Within DFT-PBEsol, copper substituting for magnesium (Cu_Mg) in chalcopyrite MgSiAs2 (1 in 16) is found to have an energy of substitution of 1.7 eV.
Iron substituting for manganese (Fe_Mn) in NiMnSrAs2 in I-4m2, tetragonal (1 in 5) was studied in MACE-MPA-0 (machine-learned potential), where its energy of substitution equals 0.3 eV.
Within DFT-PBEsol, scandium substituting for titanium (Sc_Ti) (site 2 of 2) in GaTi8C4 in C2/m, monoclinic (1 in 16) (remark: doubtful: it relaxed to a cell whose proportions differ from the given one's by over 8%) is found to have an energy of substitution of 0.4 eV.
Within DFT-PBEsol, As substituting for Sb in Mg2InSbN4 in Pmn21 (1 in 4) is found to have an energy of substitution of -0.6 eV.
Within r2SCAN+SOC, silver substituting for indium (Ag_In) in In2Ru in P4/mmm, tetragonal (1 in 16) is found to have an energy of substitution of 0.9 eV.
Within WC, silicon substituting for antimony (Si_Sb) (next to 1 Au, 2 Pt and 1 Sb) in AuPt3Sb8 in R-3, rhombohedral (1 in 16) (remark: doubtful: it includes the strain energy of another functional's geometry) is found to have an energy of substitution of 0.2 eV.
Cl substituting for O in ZrTi2PdO in I4/mcm (1 in 6) was studied in DFT-r2SCAN (remark: doubtful), where its energy of substitution equals 5.7 eV.
Cadmium substituting for silver (Cd_Ag) in AgYS2 in P2/m, monoclinic (1 in 8) was studied in MACE-MPA-0 (machine-learned potential), where its energy of substitution equals 0.0 eV.